Task: estimate the DFT-PBEsol result for the Ta-Nb-Ru compound TaNb3Ru6 (space group Amm2, no. 38).
Answer: volume 15.3 Å³ per atom